According to DFT-r2SCAN, SrZn2F6 [C2/m] (-1.2% biaxial strain in the (001) plane) has a unit cell dimension a of 10.06 Å, a lattice parameter b of 3.962 Å, a c lattice constant of 7.405 Å, a D_calc of 4.240 g cm⁻³, a mean nearest-neighbour distance of 2.037 Å and a shortest bond length from Zn to its first coordination sphere of 1.969 Å.
According to DFT-PBEsol, tetragonal Ti₂Rh [No. 139] (-3% uniaxial strain along [001], other dimensions held) has a density of states within about 0.2 eV of the Fermi energy of 0.480 states/eV per atom, an average v_F of 4.091 10⁵ m/s, an E(ε) − E(0) of 11.38 meV/atom and a tension-positive uniaxial stress of -8.441 GPa.
According to PBEsol+D3(BJ), cubic HgZn₃S₄ [No. 215] has a formation energy of -0.69 eV atom⁻¹.
According to WC, GaBN2 [P-4m2] (remark: doubtful: it includes the strain energy of another functional's geometry) has an energy relative to the composition-weighted average of BN and GaN in their F4̄3m forms of 330.9 meV/atom.